formula; symmetry; method; ΔHf [eV atom⁻¹]
orthorhombic Ga2YLa; Amm2, no. 38; DFT-LDA; -0.64